Calculated properties

| compound | case | functional | remark | bond length averaged over the stretching bonds [Å] |
|---|---|---|---|---|
| amorphous SiO2 with 4.1 OH per nm² | band of the O-H stretch of hydrogen-bonded OH bonded to Si (mixed with the C-H stretch of CH3 bonded to N; the 3rd highest in wavenumber of 3 such; one mode per cell) at the reacting site before the step O-H* + O-SiMe2(NMe2)* → (O)2SiMe2* + HNMe2 (earlier: SiMe2(NMe2)2 binds at O-H and loses NMe2 as HNMe2), 1.5 nm² cell | rev-vdW-DF2 | one small patch, and a learned potential made the glass | 1.015 |